Calculated properties

PBE run on lautite (CuAsS), Se_S center, 1 in 8 finished: mean density of states in a window of roughly ±0.4 eV centred on E_F = 0.113 states/eV per atom
PBEsol run on La₃Pd₃As₄ [I4̄3d] finished: mean density of states in a window of roughly ±0.4 eV centred on E_F = 0.773 states/eV per atom